Calculated properties

| compound | symmetry | case | theory | remark | CBM effective mass [m₀] | experiment |
|---|---|---|---|---|---|---|
| zinc-blende CuCl | F-43m | - | DFT-PBEsol | - | 0.20 | electron mass 0.43 m_e |
| ordered Ge1.5Si1.5N4 | R-3m, rhombohedral | biaxial ε∥ = +0.5%, (0001) plane | PBE+D3(BJ) | - | 0.36 | - |
| ordered InTe0.125S0.125Se0.75 | R3m, rhombohedral | biaxial ε∥ = -1%, (0001) plane | PBEsol+D3(BJ) | - | 0.08 | - |
| ordered ZnSe0.8Te0.2 | I-4m2, tetragonal | - | AM05 | - | 0.10 | - |
| PbHg2SeTe2 | Imm2, orthorhombic | at the lattice parameters of PbCd2SeTe2 | DFT-PBEsol | doubtful | 0.19 | - |
| chalcopyrite silver aluminum telluride | - | - | rev-vdW-DF2 | - | 0.10 | - |
| ordered Sn0.25Si0.75O2 | Immm, orthorhombic | biaxial ε∥ = -3%, (001) plane | DFT-PBE | - | 0.38 | - |
| GeSi3C3Sn | C2, monoclinic | biaxial ε∥ = +4.5%, (001) plane | optB88-vdW | - | 0.27 | - |
| PtZrTiS6 | - | sheet, +3% biaxial strain in its plane | GLLB-SC | - | 1.13 | - |
| ordered In0.5AlGa0.5O3 | R3, rhombohedral | - | BLYP+D3(BJ) | - | 0.31 | - |
| ordered YSc0.5In0.5N2 | R3m, rhombohedral | - | DFT-PBE | - | 0.38 | - |
| potassium tetrafluoroaluminate | I-4m2, tetragonal | - | DFT-PBE | - | 0.60 | - |